Simulation summary

monoclinic K₃VO₂S₂ [P2₁/c] was studied in r2SCAN meta-GGA, where its single-crystal elastic constant C44 equals 9.7 GPa, its single-crystal elastic constant C55 equals 9.5 GPa, its single-crystal elastic constant C66 equals 13.4 GPa, its single-crystal elastic constant C15 equals 0.2 GPa, its single-crystal elastic constant C25 equals 2.3 GPa and its single-crystal elastic constant C35 equals 3.7 GPa.
triclinic C₁₂H₁₇NOZn [P1̄] was studied in r2SCAN+rVV10, where its single-crystal elastic constant C44 equals 9.6 GPa, its single-crystal elastic constant C55 equals 5.2 GPa, its single-crystal elastic constant C66 equals 4.7 GPa, its single-crystal elastic constant C14 equals -0.4 GPa, its single-crystal elastic constant C15 equals -2.1 GPa and its single-crystal elastic constant C16 equals 0.8 GPa.
Within r2SCAN+U, tetragonal La₂Mo₂O₇ [I4₁/a] is found to have a single-crystal elastic constant C16 of 0.3 GPa.
Within r2SCAN meta-GGA, monoclinic Sr₂AlGe₂ [C2/m] is found to have a single-crystal elastic constant C11 of 69.9 GPa, a single-crystal elastic constant C12 of 20.5 GPa, a single-crystal elastic constant C13 of 26.3 GPa, a single-crystal elastic constant C22 of 80.4 GPa, a single-crystal elastic constant C23 of 34.0 GPa and a single-crystal elastic constant C33 of 72.2 GPa.
Within r2SCAN meta-GGA, orthorhombic La₂Zn₃Si [Fmmm] is found to have a single-crystal elastic constant C44 of 54.5 GPa, a single-crystal elastic constant C55 of 36.5 GPa and a single-crystal elastic constant C66 of 42.3 GPa.
Within r2SCAN meta-GGA, YTiNbO6 [P21/c] is found to have a single-crystal elastic constant C44 of 68.4 GPa, a single-crystal elastic constant C55 of 73.2 GPa, a single-crystal elastic constant C66 of 102 GPa, a single-crystal elastic constant C15 of 4.2 GPa, a single-crystal elastic constant C25 of 4.9 GPa and a single-crystal elastic constant C35 of 0.6 GPa.
ScMgZnIn [Pmmm] was studied in r2SCAN meta-GGA, where its single-crystal elastic constant C11 equals 83.3 GPa, its single-crystal elastic constant C12 equals 66.2 GPa, its single-crystal elastic constant C13 equals 57.0 GPa, its single-crystal elastic constant C22 equals 128 GPa, its single-crystal elastic constant C23 equals 9.7 GPa and its single-crystal elastic constant C33 equals 121 GPa.
Y3RhPt2Zn2Sn [Amm2] was studied in r2SCAN meta-GGA, where its single-crystal elastic constant C44 equals 38.6 GPa, its single-crystal elastic constant C55 equals 39.9 GPa and its single-crystal elastic constant C66 equals 52.5 GPa.
Within r2SCAN+U+rVV10, monoclinic chromium tetrafluoride [C2/c] is found to have a single-crystal elastic constant C46 of -0.1 GPa.
Within r2SCAN+rVV10, triclinic C₁₁H₁₁N₃O₄ [P1̄] is found to have a single-crystal elastic constant C44 of 15.1 GPa, a single-crystal elastic constant C55 of 2.4 GPa, a single-crystal elastic constant C66 of 6.4 GPa, a single-crystal elastic constant C14 of 0.0 GPa, a single-crystal elastic constant C15 of -0.8 GPa and a single-crystal elastic constant C16 of 0.0 GPa.
Within r2SCAN meta-GGA, monoclinic Ba₃Ga₂Si₄ [C2/m] is found to have a single-crystal elastic constant C46 of -2.4 GPa.
Within r2SCAN+U, rhombohedral Mg₂CoF₆ [R3] is found to have a single-crystal elastic constant C11 of 112 GPa, a single-crystal elastic constant C12 of 44.7 GPa, a single-crystal elastic constant C13 of 44.1 GPa, a single-crystal elastic constant C33 of 112 GPa, a single-crystal elastic constant C44 of 39.2 GPa and a single-crystal elastic constant C14 of -4.3 GPa.
Mo4Al [I4/m] was studied in r2SCAN meta-GGA, where its single-crystal elastic constant C11 equals 384 GPa, its single-crystal elastic constant C12 equals 144 GPa, its single-crystal elastic constant C13 equals 165 GPa, its single-crystal elastic constant C33 equals 387 GPa, its single-crystal elastic constant C44 equals 124 GPa and its single-crystal elastic constant C66 equals 99.2 GPa.
monoclinic Ca₈PdSn₂ [C2/m] was studied in r2SCAN meta-GGA, where its single-crystal elastic constant C11 equals 46.2 GPa, its single-crystal elastic constant C12 equals 22.9 GPa, its single-crystal elastic constant C13 equals 15.8 GPa, its single-crystal elastic constant C22 equals 60.4 GPa, its single-crystal elastic constant C23 equals 21.8 GPa and its single-crystal elastic constant C33 equals 48.4 GPa.
Within r2SCAN meta-GGA, monoclinic silver(II) oxide [P2₁/c] is found to have a single-crystal elastic constant C46 of -7.0 GPa.
La2Rh2Al3 [C2/m] was studied in r2SCAN meta-GGA, where its single-crystal elastic constant C46 equals -1.3 GPa.